compound & symmetry & method & average Bader volume of Hf [Å3] & average Bader volume of Al [Å3] \\
\hline
Hf$_{4}$Al$_{3}$ & P6/mmm, no. 191 & DFT (r2SCAN) & 18.9 & 19.3 \\